Calculated properties

hafnium digermanide (Cmcm, #63) was studied in r²SCAN, where its equilibrium crystal shape (ECS) elongation equals 1.07, its Wulff shape flatness equals 1.221, its relative area of the most exposed facet family in the Wulff construction equals 29 %, its average surface energy γ_avg of the Wulff particle equals 1.19 J/m², its formation energy E_f of 5 nm NPs equals -0.311 eV/atom and its sphericity of the equilibrium crystal shape equals 0.94.
Dy3Al5O12 (Ia-3d, #230) was studied in r²SCAN, where its energy of the self-trapped hole level above the valence band maximum equals 2.01 eV and its hole self-trapping energy equals 0.648 eV.
Within HSE06, zinc metagermanate ilmenite is found to have a mean atomic volume of 9.9 Å³/atom.
TaOsSi (P-62m, #189) was studied in r²SCAN, where its heat of formation equals -0.58 eV/atom.
Within r2SCAN+rVV10, a ZnGaAsS(11-20) slab (R3m, #160) (against: water) is found to have a depth of the valence band maximum below the vacuum level in semilocal DFT of 5.16 eV and an electron affinity Eea calculated with a semilocal XC functional of 4.05 eV.
Within r²SCAN, the (210) surface of LiSrBi (Pnma) is found to have an ionization potential of 3.93 eV.
a Fe5Co6Ge(001) slab (Immm, #71) was studied in the study of adsorption in BEEF-vdW (on RPBE's structures), where its Bayesian error estimate σ for the adsorption energy of oxygen (BEEF-vdW) equals 0.23 eV.
Within r²SCAN, the (10-14) surface of MoNiP2 (P63/mmc) (no spin) is found to have a surface energy of 1.61 J/m².
Pd48BP15 (Cm) was studied in PBEsol, where its K0 equals 180 GPa.
ordered BaHf0.125Zr0.875O3 (Pm-3m, #221) was studied in r2SCAN0, where its ρ equals 6.53 g/cm³ and its energy relative to competing phases equals 0 meV atom⁻¹.
Within r²SCAN, the (10-11) surface of Ba6Pt2Zn (P-31m) is found to have an electron work function of 2.35 eV.
Within HSE06, LuGaO3 (P63cm, #185) is found to have a HSE06 minimum same-k energy spacing from the lowest conduction band to the next near the conduction band minimum (up to 5 eV) of 1.11 eV.
NaZnP (P4/nmm) was studied in HSE06, where its theoretical Eg (direct) equals 1.77 eV.
Cu2MgSiTe4 (I-42m, #121) was studied in r2SCAN+rVV10, where its mean atomic volume equals 27.4 Å³/atom.
RbHgI3 (P21/c, #14) was studied in r2SCAN+rVV10, where its K0 equals 12 GPa.
Within RPBE, a HfPd6Ge(112) slab (P4/mmm, #123) is found to have an energy of hydrogen adsorption with the revised Perdew–Burke–Ernzerhof (RPBE) functional of -0.49 eV, an energy of sulfur adsorption with the revised Perdew–Burke–Ernzerhof (RPBE) functional of -1.60 eV and a RPBE adsorption energy difference E_ads(H) − E_ads(S) of 1.11 eV.
Within r²SCAN, Sc4In2O9 (P-3c1) is found to have a ρ of 5.09 g/cm³ and an atomization energy per atom of 6.25 eV/atom.
wurtz-kesterite Li2ZnSnSe4 was studied in r²SCAN, where its heat of formation equals -0.95 eV/atom.
Within r2SCAN+U, a MgV2O5(023) slab (Cmcm, #63) is found to have an adsorption energy for H2O bound to a cationic metal or metalloid centre of -1.83 eV, an adsorption energy for NH3 bound to a cationic metal or metalloid centre of -1.94 eV and a H2O adsorption energy minus NH3 adsorption energy on a metal/metalloid cation of 0.11 eV.
a trinickel boride(010) slab (Pnma, #62) (spin polarization neglected) was studied in PBEsol, where its surface energy equals 2.80 J/m².
Within a calculation of effective masses (r2SCAN on HSE06's structure, without spin-orbit coupling), lithium beryllium silicate (Pc, #7) is found to have a splitting between the top two valence bands at the VBM of 0.08 eV.
Within r²SCAN, Y4IrGa12 (Im-3m, #229) is found to have a heat of formation of -0.65 eV/atom.
Within r²SCAN, ZrCoNi (Imma, #74) is found to have a heat of formation of -0.29 eV/atom.
As measured, Ca3Ga3TaSi2O14 (P321) has a density of 4.63 g/cm³ (langasite type, single crystal, 298 K). langasite-type catangasite was studied in r2SCAN+rVV10, where its ρ equals 4.69 g/cm³, its energy relative to competing phases equals 16 meV atom⁻¹ and its atomization energy per atom equals 6.15 eV/atom.
Ni3Pd4 (C2/m, #12) was studied in OFR2, where its magnetic moment per atom equals 0.53 μB per atom.
BaGd2Si3O10 (P21/m, #11) was studied in an estimate of Ce³⁺'s light (r2SCAN+U ΔSCF and a learned potential's force constants, scaled to measurement), where its est. Ce(III) 5d-to-4f transition energy in emission equals 3.41 eV.
Within HSE06, as a correction to r2SCAN, the (211) surface of La2Zr2O7 (Fd-3m) is found to have an ionization potential from the HSE06 hybrid functional of 6.39 eV and a depth of the HSE06 conduction band minimum below the vacuum level of 0.78 eV.
The (311) surface of rock-salt ZnS (Fm-3m) was studied in r²SCAN, where its surface energy equals 0.17 J/m².
half-Heusler ZrCoBi was studied in RPA on RPBE's orbitals, for r2SCAN+rVV10's lowest face, where its surface formation energy calculated within the random-phase approximation (RPA) equals 1.71 J/m².
Within r²SCAN, ScHfGaGe3 (Amm2) is found to have a K0 of 101 GPa.
Within r²SCAN, Cs2Pd2Hg (Immm, #71) is found to have a shear modulus of 13 GPa and an elastic modulus (E) of 34 GPa.
Within r²SCAN, Mn3Al2Ge (C2/m) is found to have an average energy of a set of vacancies of 1.11 eV.